Calculated properties

Crystal; Case; Method; Remark; Result
Mo in place of one Si atom 2.6 Å below the Si-terminated MnP-type RhSi(011) surface; axes b < a < c; r2SCAN+rVV10 on rescaled rev-vdW-DF2 geometries; the same calculation in rev-vdW-DF2 missed its lab check on pure metals; substitution energy (Mo taken from solid Mo, Si returned to solid Si) 2.99 eV
gallium replacing one host atom in the outermost plane of the molybdenum (100) surface; -; RPBE on rescaled rev-vdW-DF2 geometries; the same calculation in rev-vdW-DF2 missed its lab check on pure metals; substitution energy (Ga taken from gaseous GaH3 minus 3/2 H2, Mo returned to solid Mo) -2.75 eV
single C dopant replacing a host atom 4.3 Å under the Rh(111) surface; optimized geometry has C off its nominal site; BEEF-vdW on rescaled rev-vdW-DF2 geometries; the same calculation in rev-vdW-DF2 missed its lab check on pure metals; substitution energy (C taken from gaseous CH4 minus 2 H2, Rh returned to solid Rh) 3.62 eV
single Ta dopant replacing a host atom 4.6 Å under the Nb(110) surface; -; RPBE on rescaled rev-vdW-DF2 geometries; the same calculation in rev-vdW-DF2 missed its lab check on pure metals; substitution energy (Ta taken from solid Ta, Nb returned to solid Nb) -0.02 eV
substitutional Pt at the Ru site 4.2 Å below the Al/Ru-terminated RuAl(110) surface; -; rev-vdW-DF2; this method missed its lab check on pure metals; substitution energy (Pt taken from solid Pt, Ru returned to solid Ru) -1.33 eV
single Ru impurity on a subsurface Ni site 5.2 Å deep in ferromagnetic Ni(100); -; r2SCAN+rVV10 on rescaled rev-vdW-DF2 geometries; the same calculation in rev-vdW-DF2 missed its lab check on pure metals; substitution energy (Ru taken from solid Ru, Ni returned to ferromagnetic solid Ni) 0.42 eV
Ni/Si-terminated NiSi(010) with one Ni atom 0.1 Å below the surface replaced by As; unit cell with b < a < c, As leaves the site during geometry optimization; BEEF-vdW on rescaled rev-vdW-DF2 geometries; the same calculation in rev-vdW-DF2 missed its lab check on pure metals; "substitution energy (As taken from gaseous AsH3 minus 3/2 H2, Ni returned to ferromagnetic solid Ni) -0.45 eV; segregation energy (from the like site 5.0 Å deep, negative if this site is favored) -3.20 eV"
Cl in place of one N atom in the top plane of the TiN(100) surface; optimized geometry has Cl off its nominal site; r2SCAN+rVV10 on rescaled rev-vdW-DF2 geometries; "the same calculation in rev-vdW-DF2 missed its lab check on pure metals; run without spin, though it may be magnetic"; "substitution energy (Cl taken from gaseous HCl minus ½ H2, N returned to gaseous NH3 minus 3/2 H2) -0.18 eV; segregation energy (from the like site 4.3 Å deep, negative if this site is favored) -4.86 eV"
V at an Ta site in a-Ta4N5; site-averaged; r²SCAN; "not checked against measurements; a learned potential made the glass"; substitution energy (against bulk V and bulk Ta) 0.00 eV
substitutional Ga at the Ni site 0.7 Å below the Si-terminated NiSi2(111) surface; optimized geometry has Ga off its nominal site; BEEF-vdW on rescaled rev-vdW-DF2 geometries; the same calculation in rev-vdW-DF2 missed its lab check on pure metals; "substitution energy (Ga taken from gaseous GaH3 minus 3/2 H2, Ni returned to ferromagnetic solid Ni) 0.39 eV; segregation energy (from the like site 3.8 Å deep, negative if this site is favored) -1.49 eV"
single In-for-Si substitution in the terminating Si plane of Mo3Si(110); -; r2SCAN+rVV10 on rescaled rev-vdW-DF2 geometries; the same calculation in rev-vdW-DF2 missed its lab check on pure metals; "substitution energy (In taken from gaseous InH3 minus 3/2 H2, Si returned to solid Si) -1.27 eV; segregation energy (from the like site 3.2 Å deep, negative if this site is favored) -1.26 eV"
substitutional O at the Sc site 0.2 Å below the Al/Sc-terminated Al3Sc(111) surface; optimized geometry has O off its nominal site; r2SCAN+rVV10 on rescaled rev-vdW-DF2 geometries; "the same calculation in rev-vdW-DF2 missed its lab check on pure metals; metastable, as a structure with a displaced host atom lies lower"; "substitution energy (O taken from gaseous H2O minus H2, Sc returned to solid Sc) 0.59 eV; segregation energy (from the like site 4.9 Å deep, negative if this site is favored) -1.34 eV"
Cl in place of one Si atom 0.6 Å below the Si-terminated hexagonal MoSi2(10-11) surface; optimized geometry has Cl off its nominal site; BEEF-vdW on rescaled rev-vdW-DF2 geometries; the same calculation in rev-vdW-DF2 missed its lab check on pure metals; "substitution energy (Cl taken from gaseous HCl minus ½ H2, Si returned to solid Si) -0.12 eV; segregation energy (from the like site 4.5 Å deep, negative if this site is favored) -4.66 eV"
single Si dopant replacing a host atom 2.2 Å under the Ta(110) surface; -; rev-vdW-DF2; this method missed its lab check on pure metals; "substitution energy (Si taken from solid Si, Ta returned to solid Ta) -0.23 eV; segregation energy (from the like site 4.6 Å deep, negative if this site is favored) 0.31 eV"
single Si dopant replacing a host atom 0.7 Å under the Ru(10-10) surface; -; BEEF-vdW on rescaled rev-vdW-DF2 geometries; the same calculation in rev-vdW-DF2 missed its lab check on pure metals; "substitution energy (Si taken from solid Si, Ru returned to solid Ru) -1.50 eV; segregation energy (from the like site 4.6 Å deep, negative if this site is favored) -1.12 eV"
S in place of one Al atom 4.1 Å below the Al/Co-terminated CoAl(110) surface; -; r2SCAN+rVV10 on rescaled rev-vdW-DF2 geometries; "the same calculation in rev-vdW-DF2 missed its lab check on pure metals; the slab may have a lower magnetic state"; substitution energy (S taken from gaseous H2S minus H2, Al returned to solid Al) 2.82 eV
substitutional In at the Ni site 4.2 Å below the Al/Ni-terminated NiAl(110) surface; -; r2SCAN+rVV10 on rescaled rev-vdW-DF2 geometries; the same calculation in rev-vdW-DF2 missed its lab check on pure metals; substitution energy (In taken from gaseous InH3 minus 3/2 H2, Ni returned to ferromagnetic solid Ni) 1.27 eV
Mg on Ta's site in amorphous Ta36Si14N50; mean over sites; r²SCAN; "not checked against measurements; a learned potential made the glass; only 1 site gave a value"; substitution energy (against bulk Mg and bulk Ta) -0.22 eV
Ga in place of one Si atom in the top plane of the Si-terminated TaSi2(10-12) surface; -; rev-vdW-DF2; this method missed its lab check on pure metals; "substitution energy (Ga taken from gaseous GaH3 minus 3/2 H2, Si returned to solid Si) -1.21 eV; segregation energy (from the like site 4.2 Å deep, negative if this site is favored) -0.23 eV"
Co/Si-terminated CoSi(100) with one Co atom 0.1 Å below the surface replaced by Ni; -; RPBE on rescaled rev-vdW-DF2 geometries; "the same calculation in rev-vdW-DF2 missed its lab check on pure metals; the clean slab may be magnetic"; substitution energy (Ni taken from ferromagnetic solid Ni, Co returned to ferromagnetic solid Co) -0.31 eV
Sb in place of one Si atom 0.6 Å below the Ni-terminated δ-Ni2Si(100) surface; axes b < a < c, Sb relaxes off the site; r2SCAN+rVV10 on rescaled rev-vdW-DF2 geometries; "the same calculation in rev-vdW-DF2 missed its lab check on pure metals; the clean slab may be magnetic"; substitution energy (Sb taken from gaseous SbH3 minus 3/2 H2, Si returned to solid Si) -1.50 eV
single B-for-Si substitution in the terminating Si plane of PtSi(011); b < a < c setting; rev-vdW-DF2; this method missed its lab check on pure metals; "substitution energy (B taken from gaseous BH3 minus 3/2 H2, Si returned to solid Si) 0.15 eV; segregation energy (from the like site 5.1 Å deep, negative if this site is favored) -0.16 eV"
P in place of one Si atom 1.5 Å below the Si-terminated IrSi(011) surface; axes b < a < c; r2SCAN+rVV10 on rescaled rev-vdW-DF2 geometries; the same calculation in rev-vdW-DF2 missed its lab check on pure metals; "substitution energy (P taken from gaseous PH3 minus 3/2 H2, Si returned to solid Si) 0.05 eV; segregation energy (from the like site 4.5 Å deep, negative if this site is favored) -0.12 eV"
P in place of one Al atom 2.3 Å below the Al-terminated θ-CuAl2(001) surface; -; RPBE on rescaled rev-vdW-DF2 geometries; the same calculation in rev-vdW-DF2 missed its lab check on pure metals; "substitution energy (P taken from gaseous PH3 minus 3/2 H2, Al returned to solid Al) 0.82 eV; segregation energy (from the like site 4.7 Å deep, negative if this site is favored) 0.02 eV"
single I dopant replacing a host atom 3.8 Å under the Ir(100) surface; -; r2SCAN+rVV10 on rescaled rev-vdW-DF2 geometries; "the same calculation in rev-vdW-DF2 missed its lab check on pure metals; the real surface reconstructs, unlike this one"; substitution energy (I taken from gaseous HI minus ½ H2, Ir returned to solid Ir) 4.87 eV
single Ag dopant replacing a host atom 1.5 Å under the W(100) surface; -; r2SCAN+rVV10 on rescaled rev-vdW-DF2 geometries; the same calculation in rev-vdW-DF2 missed its lab check on pure metals; "substitution energy (Ag taken from solid Ag, W returned to solid W) 2.10 eV; segregation energy (from the like site 4.6 Å deep, negative if this site is favored) -0.66 eV"
substitutional W at the Si site 3.8 Å below the Co/Si-terminated CoSi2(110) surface; -; rev-vdW-DF2; this method missed its lab check on pure metals; substitution energy (W taken from solid W, Si returned to solid Si) 1.02 eV
Al-terminated γ-TiAl(110) with one Al atom replaced by Mg at a depth of 2.7 Å; orientation given in four-atom-cell notation; BEEF-vdW on rescaled rev-vdW-DF2 geometries; the same calculation in rev-vdW-DF2 missed its lab check on pure metals; "substitution energy (Mg taken from solid Mg, Al returned to solid Al) 1.31 eV; segregation energy (from the like site 5.5 Å deep, negative if this site is favored) -0.06 eV"
Au at an Cu site in a-Cu50Ta50; site-averaged; RPBE on r2SCAN geometries; "not checked against measurements; a learned potential made the glass; only 2 sites gave a value"; substitution energy (against bulk Au and bulk Cu) -0.01 eV
substitutional As at the Rh site 2.3 Å below the Al/Rh-terminated RhAl(110) surface; -; rev-vdW-DF2; "this method missed its lab check on pure metals; metastable, as a structure with a displaced host atom lies lower"; "substitution energy (As taken from gaseous AsH3 minus 3/2 H2, Rh returned to solid Rh) 2.17 eV; segregation energy (from the like site 4.3 Å deep, negative if this site is favored) -0.84 eV"
substitutional Cl at the Si site 5.4 Å below the Sc-terminated ScSi(010) surface; axes c < a < b; BEEF-vdW on rescaled rev-vdW-DF2 geometries; "the same calculation in rev-vdW-DF2 missed its lab check on pure metals; run without spin, though it may be magnetic"; substitution energy (Cl taken from gaseous HCl minus ½ H2, Si returned to solid Si) 1.18 eV
single Ru dopant replacing a host atom 1.8 Å under the Cu(100) surface; -; r2SCAN+rVV10 on rescaled rev-vdW-DF2 geometries; the same calculation in rev-vdW-DF2 missed its lab check on pure metals; "substitution energy (Ru taken from solid Ru, Cu returned to solid Cu) 1.07 eV; segregation energy (from the like site 5.4 Å deep, negative if this site is favored) 0.08 eV"